## gaseous GaCl2(hmds), name: (bis(trimethylsilyl)amido)dichlorogallium
r2SCAN-D4//ωB97X-D3(BJ) results
remark: not checked against measurements
adiabatic ionisation energy: 8.12 eV
AEA: 1.51 eV
vertical detachment energy of the anion: 2.92 eV

## gaseous Co(vtms)(CO), name: carbonyl(vinyltrimethylsilane)cobalt
ωB97M-V//ωB97X-D3(BJ) results
remark: not checked against measurements
adiabatic ionisation energy: 5.85 eV

## gaseous WCl5(NEt2), name: pentachloro(diethylamido)tungsten
r2SCAN-D4//ωB97X-D3(BJ) results
remark: not checked against measurements; the ion is at best metastable
adiabatic ionisation energy: 8.37 eV

## gaseous Cu(acac)(C2Me2), name: (acetylacetonato)(2-butyne)copper
r2SCAN-D4//ωB97X-D3(BJ) results
remark: not checked against measurements; the double hybrid and the other functionals disagree
adiabatic ionisation energy: 7.03 eV

## gaseous TeH(NiPr2), name: (diisopropylamido)hydridotellurium
B2GP-PLYP-D3(BJ)//ωB97X-D3(BJ) results
remark: not checked against measurements; the ion is at best metastable
adiabatic ionisation energy: 7.05 eV

## gaseous Ir(iPr-amd)(C2H4), name: (N,N'-diisopropylacetamidinato)(ethylene)iridium
B2GP-PLYP-D3(BJ)//ωB97X-D3(BJ) results
remark: not checked against measurements
adiabatic ionisation energy: 6.09 eV
AEA: 1.01 eV
vertical detachment energy of the anion: 1.81 eV

## gaseous Ga(NH2)(NHtBu)2, name: amidobis(tert-butylamido)gallium
PBE0-D3(BJ)//ωB97X-D3(BJ) results
remark: not checked against measurements
adiabatic ionisation energy: 7.41 eV

## gaseous NbF4(PMe3), name: tetrafluoro(trimethylphosphine)niobium
ωB97M-V//ωB97X-D3(BJ) results
remark: not checked against measurements
adiabatic ionisation energy: 6.72 eV

## gaseous Cu(Me-amd)2, name: bis(N,N'-dimethylacetamidinato)copper
PBE0-D3(BJ)//ωB97X-D3(BJ) results
remark: not checked against measurements; a ground state's spin is unsure
adiabatic ionisation energy: 6.69 eV

## gaseous BMe2(PMe3), name: dimethyl(trimethylphosphine)boron
ωB97M-V//ωB97X-D3(BJ) results
remark: not checked against measurements
adiabatic ionisation energy: 4.70 eV

## gaseous Mg(dmap), name: (1-dimethylamino-2-propoxo)magnesium
ωB97M-V//ωB97X-D3(BJ) results
remark: not checked against measurements
adiabatic ionisation energy: 5.73 eV

## gaseous Zn(NMe2), name: (dimethylamido)zinc
r2SCAN-D4//ωB97X-D3(BJ) results
remark: not checked against measurements; the ion is at best metastable
adiabatic ionisation energy: 7.16 eV

## gaseous S(NHMe), name: (methylamido)sulfur
ωB97M-V//ωB97X-D3(BJ) results
remark: not checked against measurements
adiabatic ionisation energy: 8.11 eV

## gaseous YCp(SH), name: (cyclopentadienyl)(sulfanyl)yttrium
ωB97M-V//ωB97X-D3(BJ) results
remark: not checked against measurements
adiabatic ionisation energy: 5.40 eV

## gaseous Co(EtCp)F, name: (ethylcyclopentadienyl)fluorocobalt
r2SCAN-D4//ωB97X-D3(BJ) results
remark: not checked against measurements; a ground state's spin is unsure
adiabatic ionisation energy: 7.79 eV

## gaseous MoF5(SMe), name: pentafluoro(methanethiolato)molybdenum
B2GP-PLYP-D3(BJ)//ωB97X-D3(BJ) results
remark: not checked against measurements; the ion is at best metastable
adiabatic ionisation energy: 9.68 eV

## gaseous TeH(OtBu), name: (tert-butoxo)hydridotellurium
B2GP-PLYP-D3(BJ)//ωB97X-D3(BJ) results
remark: not checked against measurements; the ion is at best metastable
adiabatic ionisation energy: 7.86 eV

## gaseous Co(CF3)(CO)3, name: tricarbonyl(trifluoromethyl)cobalt
B2GP-PLYP-D3(BJ)//ωB97X-D3(BJ) results
remark: not checked against measurements; a ground state's spin is unsure
adiabatic ionisation energy: 8.88 eV

## gaseous WCl4(OtBu), name: (tert-butoxo)tetrachlorotungsten
ωB97M-V//ωB97X-D3(BJ) results
remark: not checked against measurements
adiabatic ionisation energy: 7.99 eV

## gaseous NbCl4(NHtBu), name: (tert-butylamido)tetrachloroniobium
PBE0-D3(BJ)//ωB97X-D3(BJ) results
remark: not checked against measurements; the ion is at best metastable
adiabatic ionisation energy: 8.45 eV